We ran r²SCAN on Sr2CaMoN4 (Pmn21) (remark: elastically unstable) and found that its elastic modulus c11 is 112 GPa, its elastic modulus c12 is 77.5 GPa, its elastic modulus c13 is 59.5 GPa, its elastic modulus c22 is 129 GPa, its elastic modulus c23 is 74.2 GPa and its elastic modulus c33 is 78.1 GPa.
We ran r²SCAN on Ba2MgZn4Ge3 (P-4m2) and found that its Ba-site Vzz is 5.71 ×10²¹ V/m², its Ba quadrupolar asymmetry parameter ηQ is 0.99, its Ba quadrupolar coupling magnitude is 32.6 MHz, its highest NQR transition frequency for Ba is 18.8 MHz, its Mg-site Vzz is -1.71 ×10²¹ V/m² and its Mg quadrupolar asymmetry parameter ηQ is 0.00.